Calculated properties

monoclinic hafnia, La(Hf) defect, charge state -1 by PBEsol -> minimum lanthanum–oxygen separation r_min 2.21 Å, radial force constant of the shortest La–O pair 8.2 eV/Å², La–O distance to the 2nd nearest O atom 2.24 Å, La–O stretching force constant for the 2nd nearest O atom 6.8 eV/Å², d(La–O) for the 3rd nearest O atom 2.29 Å, La–O bond-stretching force constant k (3rd closest O atom) 6.6 eV/Å²